| formula | symmetry | case | functional | remark | result |
|---|---|---|---|---|---|
| bare hex-La2O3(0001) | - | ordered monolayer of the phosphonic acid C10H6F17O3P (R-PO(OH)2 → RPO3H* + H*, R = 1H,1H,2H,2H-perfluorodecyl, H* on a surface anion) | rev-vdW-DF2 | this kind of calculation missed its lab check; at one density or more, protons moved, so the layer isn't quite the equation's product; at one density or more, includes a rearrangement of the surface | surface density that minimises the energy per adsorbed molecule (2.49, 2.99 and 3.74 compared) 2.99 molecules/nm² |
| rhombohedral LaAlO3 | R-3c | Mg on Al's site next to Si on Al's site, in its lowest form at each charge | HSEsol | rough, as the host's stress is far from linear; the supercell may bias an open shell's anisotropy; not checked against measurements | P_min (q = +1, EF at VBM), lowest principal value of the elastic dipole tensor Pij (P > 0 for expansion) -3.2 eV; intermediate principal double-force moment of the defect (elastic dipole, positive = expansive), charge +1, Fermi level at the top of the valence band 5.9 eV; largest principal value of the elastic dipole tensor in charge state +1 with the Fermi level at the VBM (positive for lattice expansion) 7.5 eV |
| indium gallium oxide (amorphous, 2 In per 1 Ga) | - | Ga atom (bonded to 4 O at 1.82 to 1.94 Å) (the higher in coupling of 2 such), melt-quench model no. 5, without defects | LAK on r2SCAN geometries | such values missed their lab check; a learned potential made the glass | ⁷¹Ga C_Q 26.9 MHz |
| Sb at the bcc Mo Σ3(110) twist grain boundary | - | solute swapped for a Mo atom 1.2 Å from the plane of the boundary, one per 0.84 nm² of boundary area | r²SCAN | this method missed its lab check | energy change on moving the solute from a substitutional site in bulk Mo to the segregation site -0.20 eV |
| alpha-quartz GeO2 | P3121 | Al on Ge's site next to a vacancy of O, charge 0, spin 1/2, about C1 symmetry, nucleus: O with 2 Ge at 1.74 to 1.78 Å, 1.78 Å from the atom with the most spin | HSE06 | the sign means little, as η is near 1 | eQV_zz/h at the ¹⁷O nucleus -6.69 MHz; quadrupole asymmetry parameter 0.90 |
| short-circuited asymmetric capacitor of tetragonal BaTiO3 (001) (P4mm) on SrRuO3(001) with SrO termination, topped by Al(001) | - | 17 cation planes thick, ending in TiO2, cubic perovskite SrRuO3 and fcc Al strained to fit the film, abrupt single-domain model, polarized away from the top interface, at the interface that the polarization points away from | r2SCAN+rVV10 | not checked against measurements; an electrode reconstructed | interplanar distance from the film's interfacial cation layer to the nearest electrode plane 2.13 Å; buckling Δz of the first electrode plane 0.01 Å; Bader charge summed over the near half of the electrode, per interface area 6.36 e/nm²; average Bader charge of the film's outermost O atoms -1.47 e; z(outermost O) − z(outermost cations) in the film (z pointing outward) 0.26 Å |
| Si–Si bond cleavage by water in the Si cluster model SiH(SiH3)2-SiH3 in the aqueous phase | - | 6 additional explicit water molecules, pure water, associative mechanism | ωB97M-V/C-PCM//B3LYP-D4 | this method missed its lab check; the change with temperature is unreliable | log10 of the Eyring rate constant per bond (s⁻¹) in pure water at 80 °C -10.8; log10 of the Eyring rate constant per bond (s⁻¹) in pure water at 160 °C -8.2 |
| gallium zinc oxide (amorphous, 2 Ga per 1 Zn) | - | O atom (neighbours Ga at 1.90 Å (which has 4 O), Ga at 1.90 Å (4 O), Ga at 1.95 Å (4 O); 2.37 Å from the defect) at an O vacancy (charge +2; the missing O was bonded to 2 Ga and 2 Zn; nearest metals Ga at 2.2 Å, Zn at 2.4 Å, Ga at 2.4 Å, Zn at 2.7 Å and Zn at 2.8 Å) | r2SCAN with a full core hole | such values missed their lab check; a learned potential made the glass | O K-edge NEXAFS onset shift referenced to the same atom without the defect 0.01 eV; O K-edge XAS spectral centroid relative to that of the same atom in the absence of the defect 0.02 eV |
| amorphous 1:3:6 indium-gallium-zinc oxide | - | Zn atom (neighbours O at 1.89 and 1.90 Å; nearest metal Zn at 2.63 Å; 1.75 Å from the defect) with the most spin in its sphere at an O vacancy with one H 4.0 Å away (charge 0; as H on metal; the missing O was bonded to 1 Ga and 3 Zn; the metals nearest to the vacant site are Zn at 1.6 Å, Zn at 1.7 Å, Zn at 1.8 Å, Zn at 3.5 Å and Zn at 3.5 Å) | HSE06 on r2SCAN geometries | not checked against measurements; a learned potential made the glass; the isotropic part lacks core polarization; this form is never the stable one in HSE06 | ⁶⁷Zn isotropic hyperfine parameter A_iso 474 MHz; smallest-magnitude ⁶⁷Zn A-tensor principal component 461 MHz; ⁶⁷Zn hyperfine tensor eigenvalue of second-largest magnitude 465 MHz; ⁶⁷Zn hyperfine coupling Azz (largest-magnitude principal value) 496 MHz |
| wurtzite GaN | P63mc | Zn on Ga's site next to a vacancy of Ga, net spin 2 μB at charge -2 and 1 μB at charge -3, in a metastable form at charge -3 | r2SCAN + one-dimensional multiphonon theory with HSE06 coupling | the pair isn't bound at some charges; from an extrapolated curve; other routes probably dominate; such values missed their lab check badly, and real capture can be far faster | direct nonradiative multiphonon hole capture cross section at room temperature, initial charge state -3 9.4e-23 cm² |
| amorphous 2:3:1 indium-gallium-zinc oxide | - | In atom (bonded to 6 O; 3.92 Å from the defect) at an O vacancy holding one H (charge -1; as H on metal; the missing O was bonded to 1 In, 1 Ga and 2 Zn; nearest metals Zn at 1.8 Å, Zn at 1.9 Å, Ga at 2.1 Å, In at 2.4 Å and In at 3.4 Å) | r²SCAN | not checked against measurements; a learned potential made the glass; metals trap two of the electrons, and in HSE06 such forms are almost never as stable as charge +1; without the cell's charged background, about 0.2 eV higher per unit of positive charge; with the core hole its sign may differ | In 1s binding energy shift in the initial-state approximation, relative to the In mean in the pristine film -0.20 eV; initial-state In 1s core-level binding energy shift relative to the same atom in the defect-free structure -0.13 eV |
| bare, unpassivated (100) TiN | - | surface Ti atom (bonded to 5 N, and to Cl of the adsorbate; level with the adsorbate-free surface's top heavy atom; one of 4 alike) beside intact adsorbed GeCl4, surface concentration Γ = 0.86 nm⁻² | r2SCAN ΔSCF on r2SCAN+rVV10 geometries | its lab check passed, but had no case like this; partly dissociated, with a bond stretched by over 18% | Ti 2p3/2 CLS relative to the substrate component 0.28 eV; initial-state contribution to the substrate-referenced titanium 2p3/2 binding-energy shift 0.38 eV; final-state component of the Ti 2p3/2 CLS (referenced to the substrate line) -0.10 eV |
| Nb-site La in amorphous NbN | - | mean across local environments, one per site | RPBE on r2SCAN geometries | not checked against measurements; a learned potential made the glass | E_sub (vs. bulk La and bulk Nb) 0.88 eV |
| monoclinic ZrO2 | P21/c | N on O's site next to Nb on Zr's site, in its lowest form at each charge | HSE06 | the pair may not be bound; the supercell may bias an open shell's anisotropy; not checked against measurements | shift of the defect formation energy on -1.5% hydrostatic volume change, q = -2, Fermi level pinned at the valence band maximum 90 meV; shift of the defect formation energy on +1.5% hydrostatic volume change, q = -2, Fermi level pinned at the valence band maximum -50 meV; formation enthalpy change of the defect in charge state -2 with -2% equibiaxial strain in the (001) plane, Fermi energy at the valence-band edge 316 meV; formation enthalpy change of the defect in charge state -2 with +2% equibiaxial strain in the (001) plane, Fermi energy at the valence-band edge -217 meV; change in defect formation energy at -1% strain under uniaxial stress along [100], charge state -2, Fermi level at the VBM 102 meV; change in defect formation energy at +1% strain under uniaxial stress along [100], charge state -2, Fermi level at the VBM -97 meV |
| β-Si3N4(0001) slab terminated by 6.0 NH2 and 6.0 NH per square nanometer of surface | - | Sb atom (in C4H12N2Sb; bonded to 2 N, and to N of the surface) of the adsorbed product of the step N-H* + Sb(NMe2)3 → N-Sb(NMe2)2* + HNMe2, surface concentration Γ = 0.67 nm⁻² | r2SCAN ΔSCF on r2SCAN+rVV10 geometries | not checked against measurements; the product may have lower forms; less sure, as electrons probably drifted into a level that the hole pulls down | core-level Sb 3d5/2 binding-energy shift (relative to Sb bonded to 3 N in gaseous Sb(NMe2)3) -1.16 eV; final-state (screening) part of the Sb 3d5/2 shift (relative to Sb bonded to 3 N in gaseous Sb(NMe2)3) -0.92 eV |
| GaSb | - | Ga-on-Sb antisite (GaSb), ground-state structure at each charge state q | r²SCAN | not checked against measurements | transition level ε(1-/2-) measured from the VBM 0.10 eV; shift per unit pressure of the (-1/-2) defect level measured from the valence band edge, ET − EV 4 meV/GPa; pressure coefficient of the energy separation from the (-1/-2) level up to the CBM 137 meV/GPa |
| tetragonal Zn2SnO4 | P4_122, no. 91 | B dopant on an O site (BO), Wyckoff site 8d, coordinated by 2 Zn and 2 Sn at an average distance of 2.11 Å | DD-RSH-CAM | a lower state may be missing; an unsure finite-size correction; the host's gap may be too wide | transition level ε(5+/3+) measured from the VBM 2.58 eV; transition level ε(5+/3+) measured down from the CBM 2.20 eV |
| Mo3Si | Pm-3n | Cr3Si-type structure, in shear on (001) along [110], other stresses relaxed | r²SCAN | - | change in volume when sheared to 21% strain 1.8 %; change in volume when sheared to 24.5% strain 2.4 %; change in volume when sheared to 28% strain 3.1 %; change in volume when sheared to 31.5% strain 4.0 %; change in volume when sheared to 35% strain 5.1 % |
| otherwise clean (110) surface of GaAs subjected to −3.0% strain in the surface plane | - | reaction H* + H* → H2(g) (recombinative desorption) at two bonded surface atoms (Ga-H and As-H), in-plane supercell area 1.27 nm² | transition-state theory on HSE06-D3(BJ)//r2SCAN+rVV10 | r2SCAN+rVV10 missed its lab check on barriers; a higher saddle may lie on the way | log10 of k in 1/s for the activated step at a temperature of 400 °C 3.1; log10 of k in 1/s for the activated step at a temperature of 550 °C 5.0; log10 of k in 1/s for the activated step at a temperature of 700 °C 6.3 |
| reaction Ru(chd)(CO)2* → Ru(chd)(CO)* + CO* on Ru(0001) | - | chd: 1,3-cyclohexadiene | harmonic transition-state theory on RPBE//rev-vdW-DF2 | an adsorbate's ring lies on the surface, and has nearly left its metal | log₁₀(k_−1/s⁻¹), reverse step, per site with θ = 1 for each reacting adsorbate, T = 300 °C 12.2 |
| SiI2N(CH3)2(ads) → SiIN(CH3)2(ads) + I(ads) on Ti5Si3(0001) with mixed Si/Ti termination | - | - | optB88-vdW//rev-vdW-DF2 | the same calculation in rev-vdW-DF2 missed its lab check; the program warned about an electronic state | Ea from the adsorbed reactant 0.67 eV |
| C_Hf point defect close to the interface of amorphous HfO2 on amorphous SiO2 | - | layer: amorphous SiO2, distance from interface 2: 0.1 Å, bonded atoms: 7 O | HSE06 | one site in one model | total spin magnetisation in charge state -4 0.00 Bohr magnetons; distance from the C atom to its nearest bonded neighbor, O, in the -4 charge state 1.237 Å; atomic charge of C in the intrinsic atomic orbital basis, charge state -4 -0.17 e |
| Si3N4/GaN(1-100) interface with a nearby nitrogen vacancy | - | interface 2, 4.1 Å into a-Si3N4, site CN = 3 (Si), εF at VBM of GaN, μ set by the N2 molecule | HSE06 | one site in one model; not checked against measurements | formation energy of the defect with charge q = +1 0.34 eV; formation energy of the defect with charge q = 0 4.22 eV; formation energy of the defect with charge q = -1 7.97 eV |
| amorphous In-Ga oxide (In:Ga = 1:2) | - | Ga atom (neighbours O at 1.82, 1.86 and 1.86 Å; H at 1.61 Å; nearest metal Ga at 3.02 Å; 1.61 Å from the defect) at an O vacancy holding one H (charge -1; as H on metal; the missing O was bonded to 3 Ga; nearest metals Ga at 1.9 Å, Ga at 2.1 Å, Ga at 2.4 Å, Ga at 2.7 Å and Ga at 3.4 Å) | r2SCAN ΔSCF | not checked against measurements; a learned potential made the glass; it may ionize in a larger cell; metals trap two of the electrons, and in HSE06 such forms are almost never as stable as charge +1; without the cell's charged background, about 0.2 eV higher per unit of positive charge | ΔEB(Ga 2p) with respect to the pristine-film Ga average -0.04 eV |
| beta-Ga2O3 | C2/m | Hf on Ga's site next to Mg on Ga's site, charge +1, spin 1/2, on the Ga site with 6 O at a mean 2.00 Å and the Ga site with 6 O at a mean 2.00 Å, about C1 symmetry, nucleus: O with 3 Ga at 1.84 to 1.96 Å, 3.03 Å from the atom with the most spin | PBEsol on HSE06 geometries | - | isotropic hyperfine parameter a for ¹⁷O -4.59 MHz; A_dip(¹⁷O) (A∥ = A_iso + 2A_dip) -9.01 MHz; eQV_zz/h at the ¹⁷O nucleus 4.00 MHz; atomic spin population (Voronoi partitioning) 0.057 electrons |
| the reaction CH2C(O)CHC(O)O* + O* → CHC(O)CHC(O)O* + OH* on Pt(111) | - | - | RPBE//rev-vdW-DF2 | not checked against measurements | reaction energy for separately adsorbed reactants and products 0.35 eV |
| the reaction HCHO* → HCO* + H* on Rh(111) precovered with 6.0 Cl per nm² | - | 1.01 nm² cell | RPBE//rev-vdW-DF2 | not checked against measurements | reaction energy for separately adsorbed reactants and products -0.26 eV |
| amorphous 4:2:3 indium-gallium-zinc oxide | - | H atom (neighbours Ga at 1.69 Å (which has 4 O), In at 1.91 Å (3 O); nearest O at 2.60 and 2.64 Å) at an O vacancy holding one H (charge 0; as H on metal; the missing O was bonded to 2 In and 1 Zn; nearest metals Zn at 1.9 Å, In at 1.9 Å, In at 2.9 Å, In at 2.9 Å and Ga at 3.2 Å) | HSE06 on r2SCAN geometries | a learned potential made the glass; this form is never the stable one in HSE06 | s-channel spin population in the atom's projector augmented-wave sphere 0.037 electrons |
| Ga on W's site in amorphous W4N | - | mean over sites | RPBE on r2SCAN geometries | not checked against measurements; a learned potential made the glass; sites were chosen for an easy hop of the host's atom | vacancy binding energy, Eb, with a neighbouring W vacancy (positive if attractive) 0.27 eV |
| GaP | - | Te–H defect pair (Te_P–H_i), charge 0, C3v symmetry, local vibrational mode: the 2nd highest of 2, a bend or wag of H across its bond to Ga, 2-fold degenerate | r²SCAN | the cell may be too small | change in harmonic wavenumber upon deuteration at the defect's H site -228.6 cm^-1; ν(H)/ν(D) (harmonic, H → D at the defect) 1.391 |
| (001)-oriented polar orthorhombic Hf0.5Zr0.5O2 (space group Pca2_1) between short-circuited (110)-oriented tungsten electrodes | - | 8 cation planes thick, ordered alloy, bcc W strained to fit the film, abrupt single-domain model, polarization counted from cubic fluorite, with V in place of all the outermost cations and 1/2 O added for each outermost cation at its top interface, at the top electrode | spin-polarized r2SCAN+rVV10 on geometries relaxed without spin | the same calculation in r2SCAN+rVV10 missed its lab check; sensitive to spin; includes any change in the interface's bonding | change in electron barrier height on polarisation reversal (pointing away from the electrode minus towards it) -0.41 eV |
| MoS2 | - | primary Mo recoil, 2H, PKA with 6 S neighbours, 150 atoms, T = 0 K, r2SCAN+rVV10 lattice, ≈3° from the reverse of one bond vector, 42° from the closest bond vector, θc = 47°, passing 1.3 Å from the S atom 3.8 Å ahead, one run with E_PKA = 27.1 eV | r2SCAN molecular dynamics | - | PE at 70.64 fs, referenced to the perfect lattice 19.22 eV; PE at 102.08 fs, referenced to the perfect lattice 16.14 eV; PE at 153.01 fs, referenced to the perfect lattice 20.20 eV; PE at 230.19 fs, referenced to the perfect lattice 17.99 eV; PE at 340.29 fs, referenced to the perfect lattice 16.52 eV; PE at 509.79 fs, referenced to the perfect lattice 14.66 eV |